hybrid DFT (HSE06) gives monoclinic K2CeCl6 (space group C2/m) a computed minimum direct energy gap of 3.36 eV and a computed band gap in the presence of spin-orbit coupling of 3.28 eV.

r2SCAN+U gives monoclinic Li3Mn5Cr3O16 (space group Cm) a computed minimum direct energy gap of 1.33 eV.

r2SCAN+rVV10 predicts that orthorhombic FrFe2Te3 (space group Cmcm) has a computed minimum direct energy gap of 0.93 eV and a computed band gap in the presence of spin-orbit coupling of 0.86 eV.

hybrid DFT (HSE06) gives Rb3Pb2USe6 (space group C2/m) a computed minimum direct energy gap of 1.89 eV.